First-principles data

Q: What does r2SCAN give for an O atom (bonded to 2 In and 2 Zn; 2.72 Å from the defect) at an O vacancy holding one H (charge -1; as H on metal; the missing O was bonded to 4 In; nearest metals In at 1.9 Å, In at 2.0 Å, In at 2.3 Å, In at 2.3 Å and Ga at 3.5 Å) in amorphous In-Ga-Zn oxide (In:Ga:Zn = 3:1:2) (remark: not checked against measurements; a learned potential made the glass; metals trap two of the electrons, and in HSE06 such forms are almost never as stable as charge +1; without the cell's charged background, about 0.2 eV higher per unit of positive charge; with the core hole its sign may differ)?
A: The initial-state O 1s binding-energy shift (relative to its element's mean in the defect-free film) is 0.28 eV and the initial-state O 1s binding-energy shift (relative to the same atom without the defect) is -0.05 eV.

Task: estimate the HSE06 result for H replacing C in B4C [Cm] (substitutional site 2a, coordination number 4 with B ligands, mean bond length at the site 1.56 Å) (remark: this method missed its lab check on levels).
Answer: zero phonon line (electron capture at charge 0) 2.87 eV, relaxation energy (electron capture at charge 0) 0.61 eV, mean phonon energy (electron capture at charge 0) 86 meV, lower bound on the Huang Rhys factor (electron capture at charge 0) 7.1, classical barrier to nonradiative capture (electron capture at charge 0) 2.11 eV and emission peak if radiative (electron capture at charge 0) 2.27 eV

Task: estimate the HSE06-D3(BJ)//r²SCAN+rVV10 result for the etch step *TiF2 + HF(g) → *TiF2-F + H (on 1 O) (HF splitting its H-F bond) on fluorinated rutile TiO2(110), with 5.2 terminal F and 5.2 bridging F per nm² (at a site where one Ti atom starts bonded to O at 1.86, O at 1.90, O at 1.90, O at 2.02, F at 1.97, F at 1.97 Å, 1.15 nm² cell) (remark: not checked against measurements; sensitive to the slab's thickness; the surface is metastable, as it has a lower form).
Answer: adsorption energy before reaction (negative if bound) -0.24 eV and reaction energy (from the separated reactants to the product) 0.63 eV

Q: What does r²SCAN+rVV10 give for the reaction Si-N + H2S → Si-SH + H-N of one molecule with one Si-N bond in Si3N4 glass (at one 1.65 Å bond picked for a low transition state and for a low product, with the attacked Si bonded to 4 N, and the leaving N to 3 Si at angles of 118° and 132° to the bond, in the product) (remark: a learned potential made the glass; the molecule splits at another bond first; the attacked bond doesn't fully break)?
A: The Bader charge of the attacked Si is 3.02 e, the Bader charge of the leaving N is -2.04 e, the Bader charge of the molecule's S is -0.87 e and the Bader charge of the transferred H is 0.42 e.

Task: estimate the LAK on r²SCAN geometries result for an O atom (bonded to 2 In and 1 Ga; 3.92 Å from the defect) at interstitial H (charge -1; as H on metal; nearest metals In at 1.8 Å, Zn at 2.7 Å, Zn at 2.7 Å, Ga at 2.9 Å and Ga at 3.3 Å) in amorphous InGaZnO4 of low density (5.24 g/cm³) (remark: such values missed their lab check; a learned potential made the glass; usually not the lowest form at this charge).
Answer: quadrupole coupling C_Q of ¹⁷O 4.91 MHz

Q: What does r²SCAN with semicore states give for an O atom (bonded to 2 In and 2 Ga at 1.91 to 2.31 Å) in amorphous In-Ga oxide (In:Ga = 1:1) (defect-free, quenched sample 2) (remark: such values missed their lab check; a learned potential made the glass; the sign means little, as η is near 1)?
A: The quadrupole coupling C_Q of ¹⁷O is -2.58 MHz.

Task: estimate the ωB97M(2)//PBE0-D3(BJ) result for the gas-phase reaction Ga(OEt) → GaH + MeCHO (remark: not checked against measurements; the saddle lies below the separated products).
Answer: activation enthalpy at 298 K (one step) 169.1 kJ/mol

Task: estimate the PBE0-D3(BJ)//ωB97X-D3(BJ) result for the gas-phase dissociative electron attachment e⁻ + SiHBr → SiBr + H⁻ (remark: not checked against measurements).
Answer: thermochemical threshold energy at 0 K 2.34 eV